{"formula": "Zr₆IrSn", "sg": "Pm-3, No. 200", "xc": "r²SCAN", "density [g/cm³]": 8.51}
{"formula": "Zr₃Fe₂Co", "sg": "P4/mmm, No. 123", "xc": "r²SCAN", "density [g/cm³]": 7.47}
{"formula": "Sc₁₂Pt₆Bi", "sg": "Im-3, No. 204", "xc": "r²SCAN", "density [g/cm³]": 7.80}
{"formula": "Ce3RuSn6", "sg": "Cmcm", "xc": "r²SCAN", "density [g/cm³]": 7.66}
{"formula": "Ti₃MnCu₂Al₃", "sg": "P-62m, No. 189", "xc": "r²SCAN", "density [g/cm³]": 5.17}
{"formula": "CaMn2As2", "sg": "I4/mmm", "xc": "r²SCAN", "remark": "elastically unstable", "density [g/cm³]": 4.87}
{"formula": "TlBa₂CuHgO₅", "sg": "I4mm, No. 107", "xc": "r²SCAN", "density [g/cm³]": 7.75}
{"formula": "GeTaS₃", "sg": "Pnma, No. 62", "xc": "r²SCAN+rVV10", "density [g/cm³]": 5.05}